When TlLiCu₂Br₄ [I222] is calculated with PBEsol, the bulk modulus is 15 GPa.
We ran PBEsol+D3(BJ)-ATM on GaAlBAs3 [Imm2] and found that its bulk modulus is 90 GPa.
We ran BEEF-vdW on TaRh [P4/mmm] and found that its bulk modulus is 233 GPa.
We ran PBEsol on K2InGaH4 [Amm2] and found that its bulk modulus is 18 GPa.
We ran PBEsol on Ga₂Al₃N₅ [R3m] and found that its bulk modulus is 197 GPa.
When BaSr₂SnO [P4/mmm] is calculated with LDA, the bulk modulus is 51 GPa.
We ran PBEsol on CaPtWO6 [P312] and found that its bulk modulus is 107 GPa.
We ran PBEsol on Cs₂Rb₂OI₂ [I4/mmm] and found that its bulk modulus is 12 GPa.
When Ca₂AlGaO₅ [Cm] is calculated with SevenNet-l3i5 (machine-learned potential), the bulk modulus is 123 GPa.
We ran PBEsol on LiScAuIn [F-43m] and found that its bulk modulus is 93 GPa.
When V₃PtN [Pm-3m] is calculated with PBEsol, the bulk modulus is 273 GPa.
When Ta2MoCN2 [Ama2] is calculated with SevenNet-l3i5 (machine-learned potential), the bulk modulus is 293 GPa.
When NbMo₃V₈ [P-4m2] is calculated with PBEsol, the bulk modulus is 222 GPa.
When In₄Br₃Cl [Cm] is calculated with r2SCAN, the bulk modulus is 14 GPa.
We ran PBEsol on SrNiGeN [P4/nmm] and found that its bulk modulus is 105 GPa.
When YBiO₄ [C2/c] is calculated with PET-OMat-S (machine-learned potential), the bulk modulus is 121 GPa.